Calculated properties

With HSE06 with spin–orbit coupling, we obtain for lanthanum zinc tin sulfide (La2ZnSnS5) in Cmc2_1, no. 36 an undoped thermopower S at 600 K with relaxation time inversely proportional to the DOS of -424 uV/K and an undoped thermopower S at 900 K with relaxation time inversely proportional to the DOS of -398 uV/K.

Calculations on Fe(H2PO4)2·2H2O in P2_1/c, no. 14 with r2SCAN+U+rVV10 (remark: without LO-TO splitting) yield a highest phonon wavenumber at q = 0 (without LO–TO splitting) of 3384 cm-1.

With r2SCAN with spin–orbit coupling, we obtain for TaSb2 in C2/m (remark: The undoped crystal's own electrons and holes change the coefficient by 10 μV/K or more up to 10²⁰ per cm³ at 300 K, up to 10²¹ at 600 K and up to 10²¹ at 900 K, and the second set's often at heavier doping and lower temperature too. Those values, of which some even have their sign reversed, hang on the overlap, and on giving electrons and holes the same relaxation time. HSE06 gives these bands no gap) a ratio of electrical conductivity to relaxation time at 300 K without doping of 31 ×10¹⁸ per Ω m s, a ratio of electrical conductivity to relaxation time at 600 K without doping of 36 ×10¹⁸ per Ω m s and a ratio of electrical conductivity to relaxation time at 900 K without doping of 42 ×10¹⁸ per Ω m s.

With DFT (r2SCAN), we obtain for the Nb 3d core level of Cs2AgNbSe4 in Fddd (reference: niobium, in space group 229) a core-level binding energy referenced to the VBM of 204.17 eV, a ΔBE of 1.87 eV, an initial-state BE shift of 0.90 eV and a final-state contribution to the CLS of 0.97 eV.

With DFT (r2SCAN), we obtain for TiMoC2 in R3m a titanium phonon band centre of 313 cm-1, a molybdenum phonon band centre of 268 cm-1 and a carbon phonon band centre of 613 cm-1.

Calculations on electrons in beta-HfMo2O8 in C2/c with r2SCAN with spin–orbit coupling yield a 900 K Seebeck coefficient when doped to 1e+18 carriers per cubic centimeter of -758 uV/K, a 900 K Seebeck coefficient when doped to 1e+19 carriers per cubic centimeter of -560 uV/K, a 900 K Seebeck coefficient when doped to 1e+20 carriers per cubic centimeter of -363 uV/K and a 900 K Seebeck coefficient when doped to 1e+21 carriers per cubic centimeter of -177 uV/K.

With r2SCAN+rVV10, we obtain for barium calcium zinc antimonide (BaCaZnSb2) in Cmc2_1, no. 36 (remark: without LO-TO splitting) a highest phonon wavenumber at q = 0 (without LO–TO splitting) of 233 cm-1.

Calculations on electron carriers in BaGe2O5 in Cmce, no. 64 with HSE06 with spin–orbit coupling yield a highest power factor normalised by the relaxation time at 300 K of 2.4 ×10¹⁰ W/(m K² s), a highest power factor normalised by the relaxation time at 600 K of 7.2 ×10¹⁰ W/(m K² s) and a highest power factor normalised by the relaxation time at 900 K of 13 ×10¹⁰ W/(m K² s).

Calculations on electron carriers in rutile GeO2 in P4_2/mnm, no. 136 with r2SCAN with spin–orbit coupling yield a highest power factor normalised by the relaxation time at 300 K of 2.1 ×10¹⁰ W/(m K² s), a highest power factor normalised by the relaxation time at 600 K of 5.9 ×10¹⁰ W/(m K² s) and a highest power factor normalised by the relaxation time at 900 K of 11 ×10¹⁰ W/(m K² s).

With DFT (r2SCAN), we obtain for C5H9ErN2O8 in C222_1, no. 20 (remark: signs depend on the cell's orientation) a d14 (SHG) of 0.30 pm/V.

Calculations on Fe2Se3S in Pm with DFT (r2SCAN) (remark: signs depend on the cell's orientation) yield a piezoelectric stress coefficient e31 of 0.01 C m⁻², a piezoelectric stress coefficient e32 of -0.02 C m⁻², a piezoelectric stress coefficient e33 of -0.07 C m⁻² and a piezoelectric stress coefficient e35 of -0.06 C m⁻².

With DFT (r2SCAN), we obtain for silver cadmium gallium oxide (AgCd2GaO4) in I-42m, no. 121 (absolute temperature 300 K) a phonon thermal conductivity of 1.2 W m-1 K-1, an isotopically pure lattice thermal conductivity of 1.2 W m-1 K-1, a lattice contribution to the thermal conductivity with 100 nm grains of 1.1 W m-1 K-1, a phonon thermal diffusivity of 0.53 mm²/s, an isochoric heat capacity per unit volume of 2.32 MJ/(m³ K) and an anharmonic phonon linewidth as a percentage of phonon frequency (weighted by heat capacity) of 6.3.

Calculations on calcium bismuth hydride (Ca2BiH) in P4/nmm, no. 129 with DFT (r2SCAN) yield a calcium phonon band centre of 158 cm-1, a bismuth phonon band centre of 72 cm-1 and a hydrogen phonon band centre of 799 cm-1.

Calculations on YAsS3 in Ama2, no. 40 (absolute temperature 300 K) with r2SCAN+rVV10 yield a phonon thermal conductivity of 1.3 W m-1 K-1, an isotopically pure lattice thermal conductivity of 1.3 W m-1 K-1, a lattice contribution to the thermal conductivity with 100 nm grains of 1.0 W m-1 K-1, a phonon thermal diffusivity of 0.89 mm²/s, an isochoric heat capacity per unit volume of 1.41 MJ/(m³ K) and an anharmonic phonon linewidth as a percentage of phonon frequency (weighted by heat capacity) of 3.5.

With r2SCAN with spin–orbit coupling, we obtain for electron carriers in filled skutterudite ThOs4As12 (remark: The undoped crystal's own electrons and holes change the coefficient by 10 μV/K or more up to 10¹⁹ per cm³ at 600 K and up to 10²⁰ at 900 K, and the second set's often at heavier doping and lower temperature too. Those values, of which some even have their sign reversed, hang on the gap, and on giving electrons and holes the same relaxation time. r2SCAN usually makes a gap too narrow. HSE06 gives these bands a gap of 0.65 eV) a 300 K Seebeck coefficient when doped to 1e+18 carriers per cubic centimeter of -668 uV/K, a 300 K Seebeck coefficient when doped to 1e+19 carriers per cubic centimeter of -470 uV/K, a 300 K Seebeck coefficient when doped to 1e+20 carriers per cubic centimeter of -274 uV/K and a 300 K Seebeck coefficient when doped to 1e+21 carriers per cubic centimeter of -97 uV/K.

Calculations on barium ruthenium chloride (BaRuCl6) in C2/c, no. 15 with r2SCAN+rVV10 yield a highest phonon frequency ω_max of 358 cm-1, a highest Γ-point LO phonon wavenumber of 357 cm-1, an average phonon frequency ⟨ω⟩ of 172 cm-1, a Debye temperature from the mean phonon frequency of 330 K, a max. phononic bandgap width of 52 cm-1 and an energy of zero-point lattice vibrations of 32.0 meV/atom.

Calculations on double perovskite La2NiTiO6 with r2SCAN+U yield a per cent change in a-axis length for a unit-cell volume change of 1 per cent of 0.24, a per cent change in b-axis length for a unit-cell volume change of 1 per cent of 0.44 and a percentage change in lattice constant c for a volume change of 1% of 0.29.

With r2SCAN with spin–orbit coupling, we obtain for electrons in ZnBeS2 in P-4m2 a 900 K Seebeck coefficient when doped to 1e+18 carriers per cubic centimeter of -642 uV/K, a 900 K Seebeck coefficient when doped to 1e+19 carriers per cubic centimeter of -445 uV/K, a 900 K Seebeck coefficient when doped to 1e+20 carriers per cubic centimeter of -255 uV/K and a 900 K Seebeck coefficient when doped to 1e+21 carriers per cubic centimeter of -106 uV/K.

With DFT (r2SCAN), we obtain for barium palladium phosphide (BaPd2P2) in P4/mmm, no. 123 a wavenumber shift per unit pressure of the highest-lying mode of -1.3 cm-1/GPa, a Grüneisen parameter γi of the highest-wavenumber mode of -0.24, a minimum mode Grüneisen parameter for frequencies at or above 50 cm-1 of -0.24 and a bulk modulus B of 66 GPa.

With HSE06 with spin–orbit coupling, we obtain for holes in Li4SnS4 in Pnma a highest power factor normalised by the relaxation time at 300 K of 7.9 ×10¹⁰ W/(m K² s), a highest power factor normalised by the relaxation time at 600 K of 19 ×10¹⁰ W/(m K² s) and a highest power factor normalised by the relaxation time at 900 K of 26 ×10¹⁰ W/(m K² s).

With DFT (r2SCAN), we obtain for LiCuVO4 in Imma a constant-volume specific heat (Cv, 298 K) of 0.704 J/g·K.

Calculations on barium calcium iridium oxide (Ba3CaIrO6) in R-3c, no. 167 with DFT (r2SCAN) yield a cell volume per atom of 16.2 Å³/atom.

With DFT (r2SCAN), we obtain for BaCuSi2P3 in P2_1/m, no. 11 an average LO phonon energy of 22 meV.

Calculations on AgInSiSe4 in I-4, no. 82 with r2SCAN+rVV10 and r2SCAN yield a C16 of 1.9 GPa.

Calculations on ordered W0.5Mo0.5S2 in Cmm2, no. 35 with r2SCAN+rVV10 yield an E_f of -0.95 eV per atom.

Calculations on lanthanum ruthenium germanide (LaRuGe) in P4/nmm, no. 129 with DFT (r2SCAN) yield a (1/ρ)(dρ/dT) at 300 K of 0.35 % per K, a specific electrical resistance at 77 K of 13 micro-ohm cm, an electrical resistivity ρ at 300 K of a 8 nm wire oriented along the most favourable of the three axes of 65 micro-ohm cm, an electronic mean free path λ at T = 300 K weighted by contribution to the current of 2.4 nm, a Drude relaxation time at 300 K of 6.8 fs and a κe (Wiedemann–Franz, 300 K) of 11 W m-1 K-1.

Calculations on SrCu2(BO3)2 in I4/mcm, no. 140 with r2SCAN and HSE06 (remark: has imaginary modes) yield an electronic contribution to the dielectric constant of 3.03, a refr. index of 1.74, a Δn of 0.245, a reflectance R (hν < Eg) of 0.073, an electronic polarizability αe of 13.0 Å³ per formula unit and a maximum polar-mode LO frequency ωLO of 1429 cm-1.

Calculations on SrIrIn2 intermetallic in Cmcm, no. 63 with DFT (r2SCAN) yield a wavenumber shift per unit pressure of the highest-lying mode of 3.5 cm-1/GPa, a Grüneisen parameter γi of the highest-wavenumber mode of 1.30, a minimum mode Grüneisen parameter for frequencies at or above 50 cm-1 of 0.6 and a bulk modulus B of 56 GPa.

With r2SCAN+rVV10, we obtain for Ca3AsBr3 in Pm-3m, no. 221 (remark: without LO-TO splitting) a highest phonon wavenumber at q = 0 (without LO–TO splitting) of 204 cm-1.

Calculations on ferroelectric CsH2PO4 with DFT (r2SCAN) yield an electron Fröhlich parameter αe of 3.69, an e⁻ polaron binding energy of 172 meV, a polaronic electron mass of 1.1 m₀, a hole Fröhlich coupling constant of 15.7 and an average LO phonon energy of 44 meV.

With DFT (r2SCAN), we obtain for NaCl-type ThC a density of states at the Fermi level with spin-orbit coupling of 0.53 per eV per atom.

With HSE06 with spin–orbit coupling, we obtain for electron carriers in ordered SnSe0.25S0.75 in Pm, no. 6 a 300 K Seebeck coefficient when doped to 1e+18 carriers per cubic centimeter of -382 uV/K, a 300 K Seebeck coefficient when doped to 1e+19 carriers per cubic centimeter of -194 uV/K, a 300 K Seebeck coefficient when doped to 1e+20 carriers per cubic centimeter of -63 uV/K and a 300 K Seebeck coefficient when doped to 1e+21 carriers per cubic centimeter of -42 uV/K.